With LAK on r2SCAN geometries, we obtain for an In atom (with a share of the trapped electrons; neighbours O at 2.11, 2.22, 2.23 and 2.41 Å; nearest metal In at 2.84 Å; 5.45 Å from the defect) at interstitial H (charge -1; as a hydroxyl; nearest metals Ga at 2.4 Å, In at 2.6 Å, Zn at 2.7 Å, In at 2.7 Å and In at 2.9 Å) in amorphous In-Ga-Zn-O (In:Ga:Zn = 3:1:2) (remark: such values missed their lab check, which had only other elements; a learned potential made the glass; metals trap two of the electrons, and in HSE06 such forms are almost never as stable as charge +1; includes a lasting rearrangement of the glass) a ¹¹⁵In quadrupolar coupling constant C_Q of -339 MHz and an asymmetry parameter of the nuclear quadrupole interaction of 0.30.
With transition-state theory on rev-vdW-DF2//r2SCAN+rVV10, we obtain for the reaction O-H* + Hf(MeCp)2Me2 → O-Hf(MeCp)2Me* + CH4 (Hf(MeCp)2Me2 = dimethylbis(methylcyclopentadienyl)hafnium) on amorphous Al2O3 with 7.2 OH per nm² (2.22 nm² cell, gas at 10 Pa) (remark: not checked against measurements; one patch of a glass that a learned potential made; the slab has a lower form) an Arrhenius desorption energy E_des of the gaseous product, T = 250 °C of 0.10 eV and a log10 of the first-order rate constant for desorption of the gaseous product in s⁻¹ at 250 °C of 12.7.
With HSE06 hybrid DFT, we obtain for the N_O defect in amorphous InGaZnO₄ with a low mass density of 4.75 g cm⁻³ (in place of an O atom that was bonded to Ga at 1.83 and 1.85 Å and Zn at 1.90 Å, Fermi level at the bottom of the conduction band, with 1/2 N₂ and 1/2 O₂ as references) (remark: a learned potential made the glass; not checked against measurements, and a related check on crystals missed; a single hole may be bound too weakly; one site in one model) a formation energy in charge state 0 of 4.71 eV.
Calculations on Ca-doped antipolar orthorhombic Pbca ZrO₂ with 3.12% Ca on the cation sites and 1.56% charge-compensating O vacancies on the O sites (εxx = εyy = -3% referred to the polar phase's (111) plane, this phase's own lowest-energy orientation, one SQS realization, Zr₃₁CaO₆₃) with r2SCAN+rVV10 yield a Bader charge of Ca (average) of 1.57 e, a Bader charge of Zr (average) of 2.68 e and a Bader charge of O (average) of -1.34 e.
With HSE06 hybrid DFT, we obtain for Liᵢ–V_Si in α-quartz SiO₂ [P3₂21, #154] (charge -2, spin 1/2, about C1 symmetry, nucleus: O with 1 Si at 1.59 Å and 1 Li at 1.86 Å, 2.32 Å from the atom with the most spin) (remark: HSE06, which gave the structure, may spread the hole too far) a ¹⁷O A_iso of -91.6 MHz, a ¹⁷O anisotropic HFCC A_aniso (A∥ = A_iso + 2A_aniso) of -53.4 MHz, a ¹⁷O quadrupolar coupling constant CQ of -5.99 MHz, a nuclear quadrupole coupling asymmetry η of 0.72, a Voronoi atomic spin population ρ of 0.337 electrons and a Ns↑ − Ns↓ in the atom's PAW sphere of 0.013 electrons.
With RPBE on rescaled rev-vdW-DF2 geometries, we obtain for a substitutional Ta impurity at a lattice site 3.7 Å beneath the (110) surface of Cu (remark: the same calculation in rev-vdW-DF2 missed its lab check on pure metals) a Ta-for-Cu substitution energy vs. solid tantalum and copper of 1.19 eV.
With PBE0-D3(BJ) on r2SCAN+rVV10 geometries, we obtain for one NO molecule in amorphous silicon oxycarbide with 9% C and no H (modelled as Si42C10O64) (at one cell's bottleneck, in a ring of 7 Si and 7 O atoms, centred 2.29 Å from the nearest atom of the undisturbed glass, closest contact O to O 2.50 Å) (remark: not checked against measurements; the glass is a bond-switching model; the search can miss sites where the gas takes an electron or reacts; the barrier is only a lower bound for its path) a percolation barrier for permeation through the glass, measured from the free gas of 0.55 eV and a diffusion energy barrier ΔE_diff (top of the easiest pathway through the glass, with the lowest-energy site as zero) of 0.88 eV.
Calculations on C on N's site next to O on N's site in β-Si3N4 [P63/m] (in its lowest form at each charge) with HSE06 hybrid DFT (remark: not checked against measurements) yield a defect relaxation volume for q = 0 of 2.0 Å³, a dE_f/dε for biaxial strain in the (001) plane, tension positive, q = 0 of -19 meV/%, a strain sensitivity of the defect formation energy under [100] uniaxial tensile stress, signed minimum over orientations (q = 0) of -44 meV/% and a strain derivative of the defect formation energy for uniaxial stress along [100] (tensile strain positive), charge state 0, maximum over defect orientations of 50 meV/%.
With r2SCAN+rVV10, we obtain for Al(CH3)3 adsorbed on the bare GaAs(110) surface (molecular adsorption, coverage 0.74 nm⁻²) a net charge of the adsorbed species by Bader partitioning of 0.22 e and a VL shift upon adsorption of -0.26 eV.
With r2SCAN meta-GGA, we obtain for Re on Ru's site in amorphous Ru50Ta50 (mean over sites) (remark: this method missed its lab check; a learned potential made the glass; only 2 sites gave a value; sites were chosen for an easy hop of the host's atom) a difference in vacancy-mediated diffusion activation energy from Ru self-diffusion, taken as barrier difference less vacancy binding energy of 0.20 eV.
Calculations on HCOO on the (110) surface of molybdenum precovered with 5.3 bromine atoms per nm² (in-plane cell area 1.12 nm²) with rev-vdW-DF2 (remark: the layer rearranges into a higher form than its reference, and a lower one may exist) yield a net charge of the adsorbed species by Bader analysis of -0.70 e, a ΔΦ (after minus before adsorption) of -0.21 eV and a wavenumber of the stiffest harmonic adsorbate mode of 2976 cm^-1.
With r2SCAN meta-GGA, we obtain for the Ni vacancy on Si-terminated MnP-type NiSi(011) (ideal cut, lowest-energy termination) (remark: not checked against measurements) an E_form^eff (T = 300 °C, vs. bulk crystal at exact stoichiometry) of 0.77 eV.
Calculations on the fourth transition state in the aqueous cleavage of the Si-O bond of Si(NH2)2(OH)-OSiH3 (a cluster model of silicon oxynitride) by water (helped by H3PO4) (3 further explicit waters, etchant at 1 mol/L, associative path; at this point: H transfer) with ωB97M-V/SMD//B3LYP-D4 yield a Wiberg bond index (WBI) for the Si-O bond to the departing group of 0.55, a q_IAO(central Si) of 1.79 e and a leaving O atom charge (IAO) of -1.01 e.
With r2SCAN meta-GGA, we obtain for yttrium-doped wurtzite Al₀.₆₇Sc₀.₃₃N (16.7% of cation sites) ((0001) thin film under 0% biaxial strain, one quasirandom Al₂₄Sc₁₆Y₈N₄₈ supercell) (remark: not checked against measurements) a static relative permittivity εr normal to c at constant strain of 10.68 and a static k value along c at fixed strain of 15.66.
With r2SCAN + transition-state theory with r2SCAN vibrations, we obtain for Cu₃Al [Pmmn, #59] (stoichiometric, a < b) (remark: this method missed its lab check on diffusion in compounds; leaves out a mechanism that could be faster; a lower path may exist) an Arrhenius activation energy of the c-axis mass-transport diffusion coefficient of complete formula units (not a tracer coefficient) at 300 °C of 2.23 eV, a log10 Dc of whole formula units (Dc in cm²/s, net transport along c, not tracer) at 100 °C of -31.2, a log10 Dc of whole formula units (Dc in cm²/s, net transport along c, not tracer) at 300 °C of -20.6, a log10 Dc of whole formula units (Dc in cm²/s, net transport along c, not tracer) at 400 °C of -17.7, a c-axis Arrhenius prefactor of the net-transport diffusivity of formula units, non-tracer of 0.1 cm²/s and an activation volume of the effective mass-transport diffusion coefficient of complete formula units, non-tracer, ∥ c of 0.91 atomic volumes.
With rev-vdW-DF2, we obtain for solid Yb(bipy)(S2CNEt2)3 (molecular solid, space group: P21/c, formula units per primitive cell: 4) (remark: this method missed its lab check on differences between like compounds; this functional's sublimation energies depend on the pseudopotentials) a static sublimation energy without vibrational contributions of 264.4 kJ mol⁻¹, an estimated sublimation enthalpy ΔH_sub at 298 K (static ΔE_sub − 2RT) of 259.4 kJ mol⁻¹, an energy required to separate the crystal into isolated molecules frozen at their crystal geometry of 286.5 kJ mol⁻¹ and a molecular relaxation energy (gas-phase minimum minus isolated molecule at its crystal geometry) of -22.1 kJ mol⁻¹.